Computed values

compound; space group; case; theory; result
MgHg₄STe₄; I4̄m2, no. 119; -1.5% biaxial strain in the (001) plane; B3PW91; calculated min. direct gap 0.731 eV
Zn₂STe; R3m, no. 160; -; HSE06; calculated min. direct gap 1.290 eV
Sr2RuH6; Fm-3m; -; GW (G₀W₀@PBE); calculated min. direct gap 3.630 eV
GeGaAsSe; P3m1, no. 156; -; HSE06+D3(BJ); "calculated min. direct gap 1.179 eV; hole conductivity effective mass (directional harmonic mean) 0.269 mₑ"